Calculations on aqueous [Ru(H2PO4)(OH)3(H2O)2] (octahedral, triplet, ligand bound by 1 phosphoryl O, protonated at phosphoryl O ×2; ligand, in any protonation state: phosphate) with B3LYP-D4/C-PCM with 12 explicit outer waters yield a ⟨r(Ru–O_phosphoryl)⟩ of 2.034 Å, an average ruthenium–hydroxide bond distance of 1.937 Å, a Ru–water bond distance (avg.) of 2.122 Å, a number of hydrogen bonds donated to outer-sphere water molecules of 7 and a nHB accepted from outer-shell waters of 6.